Within r2SCAN+rVV10, ordered K₀.₅Na₀.₅CuO₂ in P2₁/m, #11 is found to have a shear modulus of 21 GPa and a Young's modulus of 56 GPa.
Within r2SCANh, ordered Mg₀.₂Cd₀.₈O in I-4, #82 is found to have a formation energy of -1.49 eV/atom.
Within r2SCAN+rVV10, Fr3Sb2Cl9 in R3m is found to have a volume of 32.4 Å³/atom.
BaSiO₃ in R-3, #148 was studied in DFT-r2SCAN, where its calculated least direct gap equals 4.74 eV.
SrTaSbO6 in P312 was studied in DFT-r2SCAN, where its density equals 6.17 g/cm³ and its cohesive energy equals 5.89 eV/atom.
Pb2TiO4 in Imm2 was studied in DFT-HSE06, where its calculated band gap equals 2.81 eV.
Within DFT-r2SCAN, BaCuFeS3 in C2221 is found to have a magnetic moment of 0.00 μB/atom.
BaRh₂P₂ in I4/mmm, #139 was studied in DFT-r2SCAN, where its volume equals 19.8 Å³/atom.
MgMnF₅ in P-1, #2 was studied in r2SCAN+U, where its density equals 3.32 g/cm³ and its energy above competing phases equals 34 meV/atom.
NbTc in Pm-3m, #221 was studied in DFT-r2SCAN, where its formation energy equals -0.42 eV/atom.
W5Si3 in I4/mcm was studied in DFT-r2SCAN, where its volume equals 14.3 Å³/atom.
Au₃Tl₂Te₂ in Pmmn, #59 was studied in r2SCAN+rVV10, where its magnetic moment equals 0.00 μB/atom.
Within RPBE, LuPt₂In in Fm-3m, #225 (compare: structure) is found to have a volume in RPBE of 19.60 Å³ per atom and a formation energy in RPBE of -0.890 eV per atom.
MnPdF₆ in R-3, #148 was studied in r2SCAN+U, where its calculated band gap equals 1.67 eV.
Cs₂TcI₆ in P-3m1, #164 was studied in r2SCAN+rVV10, where its largest atomic moment equals 2.31 μB, its magnetisation equals 0.00 T and its lead of parallel spins over the best other order equals -19 meV per magnetic atom.
Within DFT-PBE, NiTiTa₂O₈ in Cmm2, #35 is found to have a largest atomic moment of 1.53 μB, a magnetisation of 0.00 T and a lead of parallel spins over the best other order of -17 meV per magnetic atom.